Simulation summary

| Compound | Space group | Case | Method | Result | experiment |
|---|---|---|---|---|---|
| MgCa3Te4 | Cmmm | - | diffusion Monte Carlo on cohesion (with LDA's fixed nodes, against r²SCAN) | ΔE_coh (DMC − DFT) -0.01 eV per atom | - |
| Fe3Al2 | R-3m | - | r2SCAN meta-GGA | max. atomic moment 2.34 μ_B; magnetisation μ0M 1.09 T; absolute DOS spin polarization at EF 22 %; energetic preference for ferromagnetism over the lowest-lying alternative ordering 4 meV per magnetic atom | - |
| SnMgLi2Se4 | I-4 | - | r2SCAN meta-GGA | magnetic moment per atom 0.0 μB/atom | - |
| Te4O9 | R-3 | - | r²SCAN+rVV10 | modulus of rigidity (G) 30 GPa; Young's modulus (Y) 76 GPa | - |
| Y6Sb5 | C2/m | - | r2SCAN meta-GGA | modulus of rigidity (G) 33 GPa; Young's modulus (Y) 83 GPa | - |
| IrB3 | P63/mmc | (20-21) surface | r2SCAN meta-GGA | surface energy γ 1.8 J/m^2 | - |
| Al8SbAs7 | F-43m | (100) surface | r2SCAN meta-GGA | surface energy γ 1.1 J/m^2 | - |
| In2GeSe | I-42d | - | HSE06 hybrid DFT | volume 30 Å³ per atom | - |
| ScBC | Cmcm | - | derived from the RPA on formation and cohesion (on r²SCAN's orbitals) | negative of the RPA specific enthalpy of formation 2.566 kJ/g | - |
| GaCoFe3 | R-3m | - | r2SCAN meta-GGA | volumetric mass density 8.33 g/cm^3; E_compound − E_competing phases 38 meV/atom; cohesive energy of the solid 4.45 eV per atom; electronic DOS g(EF) 0.58 per eV per atom | - |
| SrCaF4 | Cmc21 | - | HSE06 hybrid DFT | computed energy gap 8.1 eV | - |
| MgCsI3(10-10) surface | P63/mmc | - | r²SCAN+rVV10 | E_vac − E_VBM 5.5 eV | - |
| MgNaSb | P4/nmm | - | r2SCAN meta-GGA | modulus of rigidity (G) 18 GPa; Young's modulus (Y) 44 GPa | - |
| W5Li7O16 | P1 | - | r²SCAN+U+rVV10 | volume 10 Å³ per atom | - |
| Ba8P5H | I-4 | - | r²SCAN+rVV10 | computed energy gap 1.5 eV | - |
| PtY2La | Pnma | - | r2SCAN meta-GGA | magnetic moment per atom 0.2 μB/atom | - |
| Ni5Ge2 | P63cm | - | r2SCAN meta-GGA | modulus of rigidity (G) 49 GPa; Young's modulus (Y) 136 GPa | - |
| Ga2GeS | I-42d | - | r2SCAN meta-GGA | bulk modulus B0 65 GPa | - |
| ScMgIn | P-62m | (21-31) surface | r2SCAN meta-GGA | surface energy γ 1.1 J/m^2 | - |
| Al5Mn(0001) surface | R-3c | - | r2SCAN meta-GGA | surface energy γ 0.9 J/m^2 | - |
| Co3In2Sn2 | Immm | - | r2SCAN meta-GGA | volume 17 Å³ per atom | - |
| Fe3Cu | Pm-3m | - | r2SCAN meta-GGA | volume 12 Å³ per atom | - |
| Al4ZnAs4Se | R3m | - | r2SCAN meta-GGA | formation energy per atom -0.7 eV per atom | - |
| orthorhombic Sb2Se3 | Pnma | - | HSE06 hybrid DFT | computed smallest valence-to-conduction band separation at the same k-point 1.43 eV | smallest direct gap 1.22 eV |